Simulation summary

We ran r²SCAN on MoTiC2 (R3m) and found that its ε2^inter(3 eV) is 25 and its ε2^inter(5 eV) is 12.

When CrGeON (P4/mmm) is calculated with r²SCAN, the ε2^inter(0.5 eV) is 27, the ε2^inter(0.75 eV) is 13, the ε2^inter(1 eV) is 8.8, the ε2^inter(1.25 eV) is 8.2, the ε2^inter(1.5 eV) is 3.6 and the ε2^inter(2 eV) is 1.5.

We ran r²SCAN on Cd2SrGe2 (I4/mmm) and found that its ε2^inter(3 eV) is 16 and its ε2^inter(5 eV) is 6.1.

When Mo9W2 (C2/m) is calculated with r²SCAN, the ε2^inter(3 eV) is 25 and the ε2^inter(5 eV) is 24.

When Ga2ZnSc3 (P-3m1) is calculated with r²SCAN, the ε2^inter(0.5 eV) is 7.5, the ε2^inter(0.75 eV) is 8.6, the ε2^inter(1 eV) is 13, the ε2^inter(1.25 eV) is 27, the ε2^inter(1.5 eV) is 33 and the ε2^inter(2 eV) is 26.

We ran r²SCAN on Sr4MgIn (P4/mmm) and found that its ε2^inter(3 eV) is 5.2 and its ε2^inter(5 eV) is 2.1.

We ran r²SCAN on Rh2La3Ca2 (C2/m) and found that its ε2^inter(0.5 eV) is 68, its ε2^inter(0.75 eV) is 38, its ε2^inter(1 eV) is 36, its ε2^inter(1.25 eV) is 31, its ε2^inter(1.5 eV) is 23 and its ε2^inter(2 eV) is 14.

When PtV2 (Fmmm) is calculated with r²SCAN, the ε2^inter(3 eV) is 28 and the ε2^inter(5 eV) is 7.5.

When Rh3CaGe2 (P6/mmm) is calculated with r²SCAN, the ε2^inter(3 eV) is 8.4 and the ε2^inter(5 eV) is 6.5.

When SnCdLaH (P4/nmm) is calculated with r²SCAN, the ε2^inter(3 eV) is 19 and the ε2^inter(5 eV) is 6.1.

We ran r²SCAN on YV2Ir2 (I4/mmm) and found that its ε2^inter(0.5 eV) is 58, its ε2^inter(0.75 eV) is 40, its ε2^inter(1 eV) is 29, its ε2^inter(1.25 eV) is 23, its ε2^inter(1.5 eV) is 25 and its ε2^inter(2 eV) is 21.

When Sn3In4 (R-3m) is calculated with r²SCAN, the ε2^inter(0.5 eV) is 83, the ε2^inter(0.75 eV) is 122, the ε2^inter(1 eV) is 64, the ε2^inter(1.25 eV) is 53, the ε2^inter(1.5 eV) is 42 and the ε2^inter(2 eV) is 18.

When ZnNi7P2 (I4/mmm) is calculated with r²SCAN, the ε2^inter(0.5 eV) is 60, the ε2^inter(0.75 eV) is 55, the ε2^inter(1 eV) is 49, the ε2^inter(1.25 eV) is 37, the ε2^inter(1.5 eV) is 26 and the ε2^inter(2 eV) is 19.

We ran r²SCAN on GaAuAgSc (F-43m) and found that its ε2^inter(0.5 eV) is 6.0, its ε2^inter(0.75 eV) is 19, its ε2^inter(1 eV) is 17, its ε2^inter(1.25 eV) is 42, its ε2^inter(1.5 eV) is 44 and its ε2^inter(2 eV) is 17.

When AlCu2Sr (R3m) is calculated with r²SCAN, the ε2^inter(3 eV) is 3.3 and the ε2^inter(5 eV) is 4.0.

We ran r²SCAN on CuPd2Ca2 (Immm) and found that its ε2^inter(3 eV) is 8.1 and its ε2^inter(5 eV) is 5.5.

We ran r²SCAN on Sc2MnPtC (P4/mmm) and found that its ε2^inter(3 eV) is 12 and its ε2^inter(5 eV) is 8.1.

We ran r²SCAN on Ga2InPt8 (C2/m) and found that its ε2^inter(3 eV) is 12 and its ε2^inter(5 eV) is 6.8.

When InMgCa (P-62m) is calculated with r²SCAN, the ε2^inter(3 eV) is 10 and the ε2^inter(5 eV) is 3.2.

When PaOBrCl (R3m) is calculated with r2SCAN+rVV10, the ε2^inter(3 eV) is 0.42 and the ε2^inter(5 eV) is 3.2.

When GaPd3La4 (Pmm2) is calculated with r²SCAN, the ε2^inter(0.5 eV) is 75, the ε2^inter(0.75 eV) is 49, the ε2^inter(1 eV) is 37, the ε2^inter(1.25 eV) is 26, the ε2^inter(1.5 eV) is 20 and the ε2^inter(2 eV) is 15.

We ran r2SCAN+rVV10 on SnBa2Br (C2/m) and found that its ε2^inter(3 eV) is 6.9 and its ε2^inter(5 eV) is 3.6.

We ran r²SCAN on YFeNiP2 (I-4m2) and found that its ε2^inter(3 eV) is 10 and its ε2^inter(5 eV) is 9.4.

When Rh4ScLa2As3 (P-4m2) is calculated with r²SCAN, the ε2^inter(3 eV) is 15 and the ε2^inter(5 eV) is 10.